Calculated properties

crystal & space group & case & theory & remark & result & observed \\
\hline
CaLa$_2$PdO$_6$ & P2$_1$/c, no. 14 & T/K = 300 & r²SCAN & - & lattice thermal conductivity 3.2 W/(m K); isotopically pure lattice thermal conductivity 3.2 W/(m K); lattice thermal conductivity in 100 nm grains 2.3 W/(m K); lattice thermal diffusivity 1.3 mm²/s; isochoric heat capacity 2.46 MJ/(m³ K); heat capacity weighted anharmonic linewidth percent of frequency 2.7 & - \\
NbRhGe & F$\bar{4}$3m, no. 216 & T/K = 300 & r²SCAN & - & lattice thermal conductivity 35 W/(m K); isotopically pure lattice thermal conductivity 38 W/(m K); lattice thermal conductivity in 100 nm grains 19 W/(m K); lattice thermal diffusivity 16 mm²/s; isochoric heat capacity 2.20 MJ/(m³ K); heat capacity weighted anharmonic linewidth percent of frequency 0.24 & - \\
MnCN2 & R-3m & at 300 K & r²SCAN & - & lattice thermal conductivity (a) 8.4 W/(m K); lattice thermal conductivity (b) 8.4 W/(m K); lattice thermal conductivity (c) 12 W/(m K) & - \\
CuPt-ordered In$_{0.5}$Ga$_{0.5}$As & - & T/K = 300 & r2SCAN+rVV10 & - & lattice thermal conductivity (a) 20 W/(m K); lattice thermal conductivity (b) 20 W/(m K); lattice thermal conductivity (c) 18 W/(m K) & In0.5Ga0.5As (alloy, F-43m): thermal conductivity 0.05 W/(cm K) (polycrystal, lattice part, minimum of the alloy series) \\
La3WO6Cl3 & P63/m & at 600 K & r²SCAN & - & lattice thermal conductivity 1.8 W/(m K); isotopically pure lattice thermal conductivity 1.8 W/(m K); lattice thermal conductivity in 100 nm grains 1.6 W/(m K); lattice thermal diffusivity 0.74 mm²/s; isochoric heat capacity 2.42 MJ/(m³ K); heat capacity weighted anharmonic linewidth percent of frequency 4.0 & - \\
aluminium sulfide (Al$_2$S$_3$) & Cc, no. 9 & T/K = 600 & r²SCAN & - & lattice thermal conductivity 4.3 W/(m K); isotopically pure lattice thermal conductivity 4.3 W/(m K); lattice thermal conductivity in 100 nm grains 3.0 W/(m K); lattice thermal diffusivity 2.4 mm²/s; isochoric heat capacity 1.80 MJ/(m³ K); heat capacity weighted anharmonic linewidth percent of frequency 2.1 & - \\
MgVF$_4$ & Cmmm, no. 65 & T/K = 600 & r2SCAN+U & - & lattice thermal conductivity 7.4 W/(m K); isotopically pure lattice thermal conductivity 7.4 W/(m K); lattice thermal conductivity in 100 nm grains 6.5 W/(m K); lattice thermal diffusivity 2.2 mm²/s; isochoric heat capacity 3.37 MJ/(m³ K); heat capacity weighted anharmonic linewidth percent of frequency 3.4 & - \\
Ba$_4$CaCu$_3$O$_9$ & Pm$\bar{3}$n, no. 223 & T/K = 300 & r²SCAN & metallic, and in good metals electrons carry most of the heat; the lattice part leaves out scattering by electrons, so may be too high & lattice thermal conductivity 1.9 W/(m K); isotopically pure lattice thermal conductivity 1.9 W/(m K); lattice thermal conductivity in 100 nm grains 1.7 W/(m K); lattice thermal diffusivity 0.82 mm²/s; isochoric heat capacity 2.32 MJ/(m³ K); heat capacity weighted anharmonic linewidth percent of frequency 6.3 & - \\
ordered CdSe$_{0.2}$S$_{0.8}$ & R3m, no. 160 & T/K = 300 & r2SCAN+rVV10 & - & lattice thermal conductivity (a) 6.7 W/(m K); lattice thermal conductivity (b) 6.7 W/(m K); lattice thermal conductivity (c) 5.1 W/(m K) & - \\
Be2Si2AsP3 & C2 & at 300 K & r²SCAN & - & lattice thermal conductivity 82 W/(m K); isotopically pure lattice thermal conductivity 83 W/(m K); lattice thermal conductivity in 100 nm grains 21 W/(m K); lattice thermal diffusivity 45 mm²/s; isochoric heat capacity 1.84 MJ/(m³ K); heat capacity weighted anharmonic linewidth percent of frequency 0.24 & - \\
Sr$_2$PN$_3$ & Cmce, no. 64 & T/K = 600 & r²SCAN & - & lattice thermal conductivity (a) 4.5 W/(m K); lattice thermal conductivity (b) 2.6 W/(m K); lattice thermal conductivity (c) 3.0 W/(m K) & - \\
Sr$_5$As$_2$OSe & Cmc2$_1$, no. 36 & T/K = 300 & r2SCAN+rVV10 & - & lattice thermal conductivity 1.3 W/(m K); isotopically pure lattice thermal conductivity 1.3 W/(m K); lattice thermal conductivity in 100 nm grains 1.1 W/(m K); lattice thermal diffusivity 0.93 mm²/s; isochoric heat capacity 1.39 MJ/(m³ K); heat capacity weighted anharmonic linewidth percent of frequency 2.3 & - \\
ordered GeSe$_{0.75}$S$_{0.25}$ & P$\bar{1}$, no. 2 & T/K = 600 & r2SCAN+rVV10 & - & lattice thermal conductivity (a) 2.4 W/(m K); lattice thermal conductivity (b) 2.3 W/(m K); lattice thermal conductivity (c) 1.0 W/(m K) & - \\
La$_2$Pt$_2$O$_7$ & Fd$\bar{3}$m, no. 227 & T/K = 300 & r²SCAN & - & lattice thermal conductivity 12 W/(m K); isotopically pure lattice thermal conductivity 12 W/(m K); lattice thermal conductivity in 100 nm grains 5.7 W/(m K); lattice thermal diffusivity 5.0 mm²/s; isochoric heat capacity 2.44 MJ/(m³ K); heat capacity weighted anharmonic linewidth percent of frequency 1.6 & - \\
YMoN3 & Pmc21 & at 300 K & r²SCAN & - & lattice thermal conductivity (a) 8.0 W/(m K); lattice thermal conductivity (b) 6.6 W/(m K); lattice thermal conductivity (c) 5.1 W/(m K) & - \\
orthorhombic SrCuO$_2$ & - & T/K = 300 & r²SCAN & - & lattice thermal conductivity (a) 5.0 W/(m K); lattice thermal conductivity (b) 6.5 W/(m K); lattice thermal conductivity (c) 11 W/(m K) & - \\
Ga2S3 & Cm & at 600 K & r2SCAN+rVV10 & - & lattice thermal conductivity 3.9 W/(m K); isotopically pure lattice thermal conductivity 3.9 W/(m K); lattice thermal conductivity in 100 nm grains 2.7 W/(m K); lattice thermal diffusivity 2.3 mm²/s; isochoric heat capacity 1.71 MJ/(m³ K); heat capacity weighted anharmonic linewidth percent of frequency 2.2 & - \\
copper barium tin selenide (BaCu$_2$SnSe$_4$) & Ama2, no. 40 & T/K = 300 & r2SCAN+rVV10 & - & lattice thermal conductivity (a) 1.3 W/(m K); lattice thermal conductivity (b) 1.1 W/(m K); lattice thermal conductivity (c) 1.5 W/(m K) & - \\
BiNi$_2$FeO$_6$ & R3, no. 146 & T/K = 600 & r2SCAN+U & - & lattice thermal conductivity (a) 4.5 W/(m K); lattice thermal conductivity (b) 4.5 W/(m K); lattice thermal conductivity (c) 4.6 W/(m K) & - \\
LaAgMo2O8 & I-4 & at 300 K & r²SCAN & - & lattice thermal conductivity 1.7 W/(m K); isotopically pure lattice thermal conductivity 1.7 W/(m K); lattice thermal conductivity in 100 nm grains 1.5 W/(m K); lattice thermal diffusivity 0.73 mm²/s; isochoric heat capacity 2.30 MJ/(m³ K); heat capacity weighted anharmonic linewidth percent of frequency 3.4 & - \\
Cu$_3$TaSe$_3$S & R3m, no. 160 & T/K = 600 & r²SCAN & - & lattice thermal conductivity 2.4 W/(m K); isotopically pure lattice thermal conductivity 2.4 W/(m K); lattice thermal conductivity in 100 nm grains 1.5 W/(m K); lattice thermal diffusivity 1.3 mm²/s; isochoric heat capacity 1.83 MJ/(m³ K); heat capacity weighted anharmonic linewidth percent of frequency 5.5 & - \\
Sr$_4$Hf$_3$SnO$_{12}$ & P$\bar{1}$, no. 2 & T/K = 600 & r²SCAN & - & lattice thermal conductivity 2.4 W/(m K); isotopically pure lattice thermal conductivity 2.4 W/(m K); lattice thermal conductivity in 100 nm grains 2.1 W/(m K); lattice thermal diffusivity 0.84 mm²/s; isochoric heat capacity 2.88 MJ/(m³ K); heat capacity weighted anharmonic linewidth percent of frequency 5.9 & - \\
Ba3W2O9 & R-3c & at 300 K & r²SCAN & - & lattice thermal conductivity (a) 1.4 W/(m K); lattice thermal conductivity (b) 1.4 W/(m K); lattice thermal conductivity (c) 1.7 W/(m K) & - \\
erbium oxyselenide (Er$_2$O$_2$Se) & P$\bar{3}$m1, no. 164 & T/K = 600 & r²SCAN & - & lattice thermal conductivity 7.1 W/(m K); isotopically pure lattice thermal conductivity 7.2 W/(m K); lattice thermal conductivity in 100 nm grains 5.3 W/(m K); lattice thermal diffusivity 3.0 mm²/s; isochoric heat capacity 2.39 MJ/(m³ K); heat capacity weighted anharmonic linewidth percent of frequency 2.4 & - \\